DFT results

Formula; Symmetry; Functional; Formation energy [eV/atom]
LaIr; P63/mmc; r²SCAN; -0.84
Zn2CdHgS3Se; Pm; GGA-PBEsol; -0.58
Sn3Pb3C4Ge2; #8; PET-MAD-S 1.6 (machine-learned potential); 0.87
KSrSb; #216; PET-OMat-S (machine-learned potential); -0.72
WNb; Fd-3m; RPA@r2SCAN; -0.06
ZnY4Se7; #8; r²SCAN; -1.89
Ti2ZnGa3; R-3m; PET-MAD-S 1.6 (machine-learned potential); -0.34
CaAg2Sn3; P6/mmm; MS-PBEl; -0.20
BaAgInGa2; Imm2; LDA; -0.42
Lu3Se2SF3; #155; r2SCAN+SOC; -3.08
Mg2YAg; #216; vdW-DF-C09; -0.20
In5GaN2P2As2; P1; GGA-PBEsol; -0.06